DFT results

Q: What does r2SCAN+U give for CuBe5O6 (P4_2/mmc, no. 131)?
A: The shear modulus is 107 GPa and the Young's modulus is 275 GPa.

Q: What does r2SCAN+rVV10 give for ordered SrSe0.75S0.25 (Pm-3m, no. 221)?
A: The shear modulus is 32 GPa and the Young's modulus is 79 GPa.

Task: estimate the r2SCAN+rVV10 result for LiLu2CuSe4 (Pm, no. 6).
Answer: density 6.70 g/cm³, energy above competing phases 38 meV/atom and cohesive energy 4.80 eV/atom

Task: estimate the r2SCAN+rVV10 result for cinnabar (HgS).
Answer: bulk modulus 25 GPa
In the lab, it shows a bulk modulus of 19.4 GPa (α (cinnabar), 298 K).

Q: What does a learned potential give for pseudobrookite Fe2TiO5 (pair: Fe Ti)?
A: The cost of the cheapest exchange of two atoms by a learned potential, in cells that it relaxed and DFT didn't is -0.04 eV and the height of the lowest other order in the smallest cells, or in any if it lies clearly below the crystal, by a learned potential, in cells that it relaxed and DFT didn't is -7 meV per atom.

Task: estimate the r2SCAN+rVV10 result for CsCuSiS3 (C2/m).
Answer: formation energy -0.92 eV per atom

Q: What does AFQMC on cohesion (with the RPA's size correction) give for CsScO2 (P4/nmm)?
A: The cohesive energy by AFQMC is 5.41 eV per atom and the share of the cohesive energy that comes from correlation is 36 %.

Q: What does DFT-r2SCAN give for CsScZr2SbTe(001) (P4mm, no. 99)?
A: The surface energy is 0.27 J/m².

Q: What does r2SCAN+U+rVV10 give for Fe3Si4O10(OH)2 (P1)?
A: The shear modulus is 26 GPa and the Young's modulus is 70 GPa.

Q: What does DFT-r2SCAN give for ScW2N4(310) (Pnnm, no. 58)?
A: The work function is 4.91 eV.

Q: What does r2SCAN+U ΔSCF, scaled to measurement give for Gd3Lu4ScH8O8 (P1, no. 1)?
A: The estimated energy of Ce³⁺'s lowest 4f-5d absorption is 2.63 eV.

Task: estimate the DFT-r2SCAN result for LiSb(PO4)2 (C2/m, no. 12).
Answer: bulk modulus 37 GPa

Q: What does DFT-r2SCAN give for Ca2LaHf6N9 (P-31m, no. 162)?
A: The bulk modulus is 212 GPa.

Task: estimate the DFT-r2SCAN result for ThNi7 (P-3m1, no. 164).
Answer: density 10.32 g/cm³, energy above competing phases 24 meV/atom, cohesive energy 5.06 eV/atom and states at Fermi level 1.01 per eV per atom

Task: estimate the DFT-HSE06 result for Sr16AcBi7Sc7PaO48 (P-1, no. 2).
Answer: volume 14.1 Å³ per atom

Q: What does DFT-HSE06 give for LuRhO3 (R3c, no. 161)?
A: The computed band gap is 2.82 eV.
Experimentally, LuRhO3 (perovskite, Pnma) has a band gap of 2.2 eV (approximate value).